We ran HISS on interstitial O in amorphous In-Ga-Zn oxide (In:Ga:Zn = 5:1:3) (at a site where it rests at charge 0 as a peroxide ion, with O bonded to Zn at 1.97 Å, In at 2.35 Å, and O bonded to In at 2.11 Å, In at 2.16 Å) (remark: a learned potential made the glass; not checked against measurements, and a related check on crystals missed; one site in one model) and found that its trap depth E_c − E_t (0/2-) is 1.06 eV.

When an interstitial sodium atom (Naᵢ) in B-niobium pentoxide [C2/c, #15] is calculated with HSE (remark: a lower state may be missing; a less sure level; may be too deep; the host's gap is unsure; this method missed its lab check), the trap depth E_c − E_t (1+/0) is 0.10 eV.

We ran HISS on hydrogen interstitial (H_i) in amorphous In-Si oxide with In:Si = 5:1 (sample #5, 155 atoms) (remark: a learned potential made the glass; not checked against measurements) and found that its level depth E_C − ε(+1/-1) with each charge at its own most stable site (charge -1 limited to the hydride form) is -0.87 eV and its E_CBM − ε(+1/-1), each charge state in its own ground-state site is -0.24 eV.

We ran HISS on the F_O defect in a-In-Zn-O (In/Zn = 1/1) (O site originally coordinated by two Zn at 1.87 and 1.95 Å and one In at 2.03 Å) (remark: a learned potential made the glass; not checked against measurements; one site in one model; one of its charges may have a lower form) and found that its trap depth E_c − E_t (1+/1-) is -0.22 eV.

We ran HSE on a gallium dopant on a lithium site (Ga_Li) in rhombohedral lithium niobate [R3c, #161] (remark: the host's gap is unsure) and found that its trap depth E_c − E_t (2+/1+) is 0.54 eV.

We ran HSE on oxygen vacancy (V_O) in amorphous indium gallium tin oxide with In:Ga:Sn = 4:1:1 (mean for 3 oxygen sites, each surrounded by 3 In) (remark: a learned potential made the glass; not checked against measurements; the RPA puts such levels lower in energy; leaves out sites that trap nothing; some of its traps are shallow in r2SCAN, and may ionise in a larger cell) and found that its thermodynamic transition level ε(+2/0) measured downwards from the CBM, after any downhill hop in each charge state is -0.86 eV.

We ran r²SCAN on oxygen interstitial defect in amorphous In-Ga-Zn oxide of metal composition In:Ga:Zn = 1:1:2 (site whose q = 0 relaxed structure is a peroxide, cation distances 1.97 Å (Ga) and 2.05 Å (Ga) for one O, 1.92 Å (Ga) and 1.95 Å (Zn) for the other) (remark: a learned potential made the glass; not checked against measurements, and a related check on crystals missed; the RPA puts such levels lower in energy; one site in one model; includes a lasting rearrangement of the glass) and found that its trap depth E_c − E_t (0/2-) is 0.79 eV.

When hydrogen interstitial defect in amorphous In-Al-Zn oxide of metal composition In:Al:Zn = 3:1:2 (mean over samples) is calculated with HSE (remark: a learned potential made the glass; not checked against measurements; the RPA puts such levels lower in energy; some of its traps are shallow in r2SCAN, and may ionise in a larger cell), the E_CBM − ε(+1/-1), each charge state in its own ground-state site is -0.57 eV.

When a silicon dopant on a barium site (Si_Ba) in tetragonal perovskite barium titanate is calculated with DD-RSH-CAM (remark: the perfect host is probably unstable at 0 K), the trap depth E_c − E_t (1+/0) is 0.40 eV.

We ran HSE on interstitial O in amorphous InGaZnO4 (cooled at 270 K/ps) (at a site where it rests at charge 0 as a peroxide ion, with O bonded to Zn at 2.01 Å, Zn at 2.05 Å, In at 2.34 Å, and O bonded to Zn at 2.06 Å, Ga at 2.14 Å) (remark: a learned potential made the glass; not checked against measurements, and a related check on crystals missed; the RPA puts such levels lower in energy; one site in one model; includes a lasting rearrangement of the glass) and found that its trap depth E_c − E_t (0/2-) is 1.01 eV.

We ran DD-PBE0 on interstitial H in amorphous In2O3 (in cells of 150 atoms) (sample #1, 150 atoms) (remark: a learned potential made the glass; not checked against measurements) and found that its level depth E_C − ε(+1/-1) with each charge at its own most stable site (charge -1 limited to the hydride form) is -1.25 eV and its E_CBM − ε(+1/-1), each charge state in its own ground-state site is -0.65 eV.

When oxygen interstitial (O_i) in amorphous Ga-Zn oxide with Ga:Zn = 1:2 (at a site where it rests at charge 0 as a peroxide ion, with O bonded to Ga at 1.97 Å, Zn at 2.29 Å, and O bonded to Zn at 2.05 Å, Ga at 2.11 Å, Zn at 2.21 Å) is calculated with HSE (remark: a learned potential made the glass; not checked against measurements, and a related check on crystals missed; a single hole may be bound too weakly; one site in one model), the trap depth E_c − E_t (0/1-) is 0.52 eV, the trap depth E_c − E_t (1-/2-) is 1.70 eV, the trap level E_t − E_v (0/1-) is 2.27 eV and the trap level E_t − E_v (1-/2-) is 1.09 eV.

We ran r²SCAN+rVV10 with HSE06 band edges on an interstitial ruthenium atom (Ruᵢ) in GeAsSe [Pnna, #52] (remark: a lower state may be missing; the guest may have taken a host atom's site; less sure for a partly filled d or f shell; a charge may not be stable) and found that its trap depth E_c − E_t (2-/3-) is 0.09 eV.

When the N_O defect in a-Ga-Zn-O (Ga/Zn = 1/1) (O site originally coordinated by two Ga at 1.86 and 1.87 Å and one Zn at 1.93 Å) is calculated with HISS (remark: a learned potential made the glass; not checked against measurements, and a related check on crystals missed; a single hole may be bound too weakly; one site in one model), the trap depth E_c − E_t (1+/0) is 2.70 eV, the trap depth E_c − E_t (0/1-) is 1.50 eV, the trap level E_t − E_v (1+/0) is 1.37 eV and the trap level E_t − E_v (0/1-) is 2.56 eV.

We ran HSE06 (relaxed in HSE06) on the Cl_O defect in a-Ga-Zn-O (Ga/Zn = 1/5) (site average) (remark: a learned potential made the glass; not checked against measurements; some of its traps are shallow in r2SCAN, and may ionise in a larger cell) and found that its trap depth E_c − E_t (1+/1-) is -0.32 eV.